DFT results

Formula  Case  Theory  Remark  Result
aqueous cleavage of the Sn-O bond of Sn(OH)3-OSi(OH)3 (a cluster model of a silicate of Sn) by water  pure-water hydrolysis, 3 explicit water molecules added  ωB97M-V/SMD//B3LYP-D4  this method missed its lab check; the change with temperature is unreliable; rough, as its top isn't a saddle; the metal has fewer neighbors than in many solids, so may react far more easily than its film; the metal may hold too few waters; ωB97M-V's barriers on metals are below measured ones; forms with a further bridge, which can be much lower, were left out  Gibbs energy barrier at 80 °C (largest rise from the reactants or any minimum reached first) 47.3 kJ/mol; log10 of the Eyring rate per bond in s⁻¹ (80 °C, in pure water) 5.9; Gibbs energy barrier at 160 °C (largest rise from the reactants or any minimum reached first) 49.7 kJ/mol; log10 of the Eyring rate per bond in s⁻¹ (160 °C, in pure water) 7.0
molecular N$_2$ interstitial defect in amorphous InGaO (In/Ga = 2/1)  at a site beside a void where it rests at charge 0 as an N2 molecule, with N bonded to Ga at 2.32 Å, and N bonded to In at 2.41 Å, Fermi level at the conduction band minimum, against N2 gas  DD-PBE0  a learned potential made the glass; not checked against measurements; without dispersion; one site in one model  formation energy (charge 0) 2.36 eV